{"formula": "Nb2Co2GaBi", "sg": "I-42d", "xc": "MACE-MPA-0 (machine-learned potential)", "cell volume per atom [Å^3/atom]": 17.3}
{"formula": "TaMo3Se6Te2", "sg": "Cm", "case": "+2% uniaxial deformation along [100]", "xc": "HISS", "near-Fermi-level density of states (DOS, window half-width ≈ 0.4 eV) [states/eV per atom]": 0.281}
{"formula": "Co3AgCu2", "sg": "P3m1", "xc": "mBEEF", "near-Fermi-level density of states (DOS, window half-width ≈ 0.2 eV) [states/eV per atom]": 0.721, "degree of spin polarisation around E_F [%]": -61.68, "highest spin moment of any atom [μ_B]": 1.890}
{"formula": "YbIn2O4", "sg": "C2/m", "case": "+1.5% shear strain between [0001] and [1-100]", "xc": "HSE", "remark": "4f levels left out", "calculated E_g^dir [eV]": 1.937}
{"formula": "Hf2MnRh", "sg": "P4/mmm", "xc": "HSE12", "calculated bandgap energy [eV]": 0.00}
{"formula": "TlNbOBr4", "sg": "C2", "case": "(010) in-plane biaxial strain of +1.6%, no out-of-plane cell relaxation", "xc": "r²SCAN+rVV10", "mean nearest-neighbour distance [Å]": 2.447, "minimum first-shell coordination distance d_min of Br [Å]": 2.555, "distance from Br to its farthest first-shell neighbor [Å]": 2.568}
{"formula": "InCuO", "sg": "P2_1/m", "case": "at a pressure of 3 GPa", "xc": "GGA-PBEsol", "cell volume per atom [Å^3/atom]": 15.7}
{"formula": "Sn2HfPbO6", "sg": "P4mm", "xc": "r²SCAN", "formation enthalpy [eV per atom]": -2.16}